DFT results

[r2SCAN] MnGa₁₅As₁₅Se in R3m, no. 160: largest atomic magnetic moment = 4.15 μ_B, saturation magnetization = 0.00 T, E(lowest non-FM order) − E(FM) = -2 meV per magnetic atom
[r2SCAN] Li₃BiZn₂O₆ in C2/m, no. 12: computed Eg (direct) = 2.08 eV